DFT results

Crystal; Space group; Case; Method; Remark; Formation energy E_f [eV]
C₃Hf₂Ti; P-3m1; neutral C interstitial (Cᵢ), 24-atom cell, chemical potentials of the pure elements; PBEsol; -; 2.8
CrN₂Nb₂W; P4mm; neutral vacant Nb site (VNb) (site 2 of 2), 24-atom cell, chemical potentials of the pure elements; r2SCAN; -; 3.5
ordered W₀.₅Mo₀.₅N; Pmm2; neutral vacant Mo site (VMo), 32-atom cell, chemical potentials of the pure elements; PET-MAD-S 1.6 (machine-learned potential); -; -1.7
ordered Zr₀.₂₅Ti₀.₇₅Si₂; Amm2; neutral vacant Ti site (VTi) (site 2 of 2), 36-atom cell, chemical potentials of the pure elements; rev-vdW-DF2; doubtful: it includes the strain energy of another functional's geometry; 2.7
WSTe; P-6m2; neutral Te vacancy, 24-atom cell, from the pure elements; MACE-MPA-0+D3(BJ) (machine-learned potential); -; 1.5
GaAl2P3; Imm2; neutral H interstitial, 30-atom cell, from the pure elements; PET-OMAD-S (machine-learned potential); -; 0.9
Ge₂LaPd₂; I4/mmm; neutral O interstitial (Oᵢ), 25-atom cell, chemical potentials of the pure elements; r2SCAN; -; -2.0
GeSi5N8; Pm; neutral N vacancy (site 5 of 8), 28-atom cell, from the pure elements; PBEsol; -; 5.6
B₆Co₂₁Zr₂; Fm-3m; neutral O interstitial (Oᵢ), 29-atom cell, chemical potentials of the pure elements; PBEsol; doubtful: it includes the strain energy of another functional's geometry; 1.3
Li2ScAg2; C2/m; neutral Li-on-Ag antisite, 30-atom cell, from the pure elements; PET-OMat-S (machine-learned potential); -; 0.7
InAl4P3As2; Cm; neutral Al interstitial, 30-atom cell, from the pure elements; revPBE; doubtful: it includes the strain energy of another functional's geometry; 3.3
ordered Sn₀.₂₅Si₀.₂₅Ge₀.₅; R3m; neutral vacant Ge site (VGe) (next to 1 Si and 3 Sn), 28-atom cell, chemical potentials of the pure elements; PBEsol; doubtful: it includes the strain energy of another functional's geometry; 1.5
N₂TaW; P-6m2; neutral vacant Ta site (VTa), 36-atom cell, chemical potentials of the pure elements; PBEsol; -; 0.0
S₃SeWZr; P3m1; neutral vacant W site (VW), 24-atom cell, chemical potentials of the pure elements; PET-MAD-S 1.6 (machine-learned potential); doubtful: it includes the strain energy of another functional's geometry; 4.9
Al₆As₆GaP; P1; neutral antisite P on the As sublattice (PAs) (site 6 of 6), 28-atom cell, chemical potentials of the pure elements; PBEsol; -; -0.2
Mo₄Nb₂Ti; Cm; neutral antisite Nb on the Ti sublattice (NbTi), 28-atom cell, chemical potentials of the pure elements; r2SCAN; -; -0.1
CrN (chromium mononitride); I4/mmm; neutral vacant Cr site (VCr), 32-atom host supercell, Cr-rich regime; SevenNet-l3i5 (machine-learned potential); -; 0.1
ordered Mg₀.₅Zn₀.₅O; R-3m; neutral antisite Mg on the Zn sublattice (MgZn), 28-atom cell, chemical potentials of the pure elements; LDA; -; -3.0
ordered Ga₀.₄Al₀.₆As₀.₆Sb₀.₄; P1; neutral antisite Al on the Ga sublattice (AlGa) (next to 3 As and 1 Sb), 30-atom cell, chemical potentials of the pure elements; SevenNet-l3i5 (machine-learned potential); -; -0.2
Ir₃O₈Rh; P2/m; neutral vacant O site (VO) (site 2 of 4), 24-atom cell, chemical potentials of the pure elements; r2SCAN; doubtful: it includes the strain energy of another functional's geometry; 3.6
N₃Ti₂Zr; P-3m1; neutral H interstitial (Hᵢ), 24-atom cell, chemical potentials of the pure elements; PET-OMat-S (machine-learned potential); -; 1.7
Al₃AsSb₂; P-4m2; neutral vacant As site (VAs), 24-atom cell, chemical potentials of the pure elements; MACE-MPA-0 (machine-learned potential); -; 3.0
Ge₂N₄Si; P2₁/m; neutral antisite Si on the Ge sublattice (SiGe) (site 2 of 2), 28-atom cell, chemical potentials of the pure elements; PBE; -; -2.4
InAlN2; P3m1; neutral N interstitial, 36-atom cell, from the pure elements; PBE; -; 2.9
ScAlN2; R-3m; neutral N vacancy (next to 6 Sc), 32-atom cell, from the pure elements; PET-MAD-S 1.6 (machine-learned potential); -; 5.0
ordered Zr₀.₅Ti₀.₅Si₂; F222; neutral vacant Si site (VSi) (next to 9 Si, 2 Ti and 3 Zr), 36-atom cell, chemical potentials of the pure elements; PBE; -; 2.4
ordered Si₂.₅Ge₀.₅C₂; Cm; neutral vacant Si site (VSi) (next to 2 C), 30-atom cell, chemical potentials of the pure elements; r²SCAN+SOC; doubtful: it includes the strain energy of another functional's geometry; 0.8
ordered In₀.₂₅Ga₀.₇₅Te; P3m1; neutral antisite In on the Ga sublattice (InGa) (site 2 of 3), 32-atom cell, chemical potentials of the pure elements; PET-OMat-S+D3(BJ) (machine-learned potential); -; 0.1
cristobalite-type boron arsenate; -; neutral vacant As site (VAs), 30-atom cell, chemical potentials of the pure elements; revTPSS; doubtful: it includes the strain energy of another functional's geometry; 8.5
Si2CGe; P3m1; neutral Si-on-C antisite (site 1 of 3), 36-atom cell, from the pure elements; PBE; -; -0.6
Ga₄Ti₅; P6₃/mcm; neutral vacant Ga site (VGa) (8-fold site), 36-atom host supercell, Ga-rich regime; PET-MAD-S 1.6 (machine-learned potential); -; 1.1
AsGa₆P₅; P3m1; neutral vacant P site (VP) (site 2 of 5), 36-atom cell, chemical potentials of the pure elements; LDA; doubtful: it includes the strain energy of another functional's geometry; 3.6